Computed values

formula; space group; system; measured; functional; remark; result
Y2Sc2GaN5; R3m, #160; silicon replacing nitrogen (next to 3 Ga and 3 Y), substituted fraction x = 1/15; -; HSE; -; "theoretical largest energy gap near the Fermi level 0.802 eV; theoretical E_LUMO − E_HOMO 0.000 eV"
Li4CuCl5; R3m; neutral Cl vacancy (site 4 of 5), 40-atom cell; -; HSE; doubtful; theoretical largest energy gap near the Fermi level 1.532 eV
CoS26; P1, #1; -; -; HSE; -; "theoretical largest energy gap near the Fermi level 1.305 eV; theoretical E_LUMO − E_HOMO 1.305 eV; maximum spin magnetic moment on a single atom 1.364 μB"
orthorhombic CaTiO3; Pnma, #62; sulfur replacing oxygen (5-fold site), substituted fraction x = 1/24; undoped CaTiO3 (perovskite, Pnma): band gap = 3.5 eV (approximate); HSE; -; "theoretical largest energy gap near the Fermi level 3.469 eV; theoretical E_LUMO − E_HOMO 3.469 eV"
Mg2Zn6S7Se; Pm; -; -; r²SCAN+D3(BJ)-ATM; -; "theoretical largest energy gap near the Fermi level 2.736 eV; theoretical E_LUMO − E_HOMO 2.736 eV"
PuCl3; -; 2D form; -; r²SCAN; -; "theoretical largest energy gap near the Fermi level 0.461 eV; theoretical E_LUMO − E_HOMO 0.461 eV"
Mg2ZnSSe2; Cmc21, #36; mercury replacing zinc, substituted fraction x = 1/8; -; mBEEF; -; "theoretical largest energy gap near the Fermi level 3.133 eV; theoretical E_LUMO − E_HOMO 3.133 eV"
Ga4AlP2As3; P1; -; -; PBEsol+D3(BJ); -; "theoretical largest energy gap near the Fermi level 1.297 eV; theoretical E_LUMO − E_HOMO 1.297 eV"
cinnabar CdTe; P3121; Se substituting for Te, 1 in 12; undoped CdTe (phase not stated): band gap = 1.5 eV (rounded value); r²SCAN; -; "theoretical largest energy gap near the Fermi level 0.541 eV; theoretical E_LUMO − E_HOMO 0.541 eV"
LaYO3; R-3, #148; zirconium replacing yttrium, substituted fraction x = 1/6; -; r²SCAN; -; "theoretical largest energy gap near the Fermi level 4.202 eV; theoretical E_LUMO − E_HOMO 0.000 eV"
Mo4SSeTe6; P1, #1; -; -; DD-r²SCANH; -; "theoretical largest energy gap near the Fermi level 0.714 eV; theoretical E_LUMO − E_HOMO 0.714 eV"
Li4Ca2MgSi2N6; C2/m, #12; indium replacing silicon, substituted fraction x = 1/4; -; SCAN0; -; "theoretical largest energy gap near the Fermi level 3.247 eV; theoretical E_LUMO − E_HOMO 1.054 eV; net spin magnetisation per cell 1 μB; maximum spin magnetic moment on a single atom 0.426 μB"
SnGe3Se8; C2, #5; silicon replacing germanium (site 2 of 2), 8.33% Si-doped; -; GGA-PBEsol; -; "theoretical largest energy gap near the Fermi level 1.277 eV; theoretical E_LUMO − E_HOMO 1.277 eV"
In2Ga14AsP15; Pm, #6; -; -; HSE; -; "theoretical largest energy gap near the Fermi level 2.123 eV; theoretical E_LUMO − E_HOMO 2.123 eV"
Mg3BN3; P63/mmc; V substituting for Mg (3-fold site), 1 in 24; -; r²SCAN+rVV10; doubtful: the moment doesn't fit the electron count, so bands are partly filled on this k-mesh; "theoretical largest energy gap near the Fermi level 1.423 eV; theoretical E_LUMO − E_HOMO 0.000 eV"
Li2TlMnBr6; P-1, #2; neutral native lithium interstitial, supercell size: 30 atoms; -; HSE; -; "theoretical largest energy gap near the Fermi level 2.442 eV; theoretical E_LUMO − E_HOMO 0.179 eV; net spin magnetisation per cell 13 μB; maximum spin magnetic moment on a single atom 4.592 μB"